Computed values

| compound | symmetry | system | method | lattice constant a [Å] | lattice constant c [Å] | density [g/cm³] | mean distance to the nearest neighbour [Å] | shortest distance from Se to its first shell of neighbours [Å] | longest distance from Se to its first shell of neighbours [Å] |
|---|---|---|---|---|---|---|---|---|---|
| trigonal Bi3Te2Se | P3m1 | -1.5% uniaxial strain along [1-100] | PBE+D3(BJ) | 4.305 | 23.50 | 8.383 | 3.038 | 2.906 | 3.097 |